| compound | space group | functional | calculated energy band gap [eV] |
|---|---|---|---|
| BaCrS₃ | Cm | r2SCAN | 0.00 |
| FrNbTe₃ | P6₃mc | HSE06 | 0.00 |
| SrBiO₃ | C2/m | GW (G₀W₀@r²SCAN) | 1.33 |
| Ag₄Se₂F | Cmcm | HSE06 | 0.00 |
| SrRh | Pnma | r2SCAN | 0.00 |
| SrLa₂SnO | P4/mmm | r²SCAN+rVV10 | 0.00 |
| Li₄Zn₂GeSi | P6̄m2 | HSE06 | 0.00 |
| LiSr₃MoO₆ | C2/c | HSE06 | 1.51 |